Calculated properties

- Ag17Mg54 (space group Immm, #71): r2SCAN states at the Fermi level per eV per atom of its element (Ag 4d) 0.023
- C4H4CuN3O3 (space group Pnma, #62): r2SCAN+rVV10 electron effective mass 1.80 m_e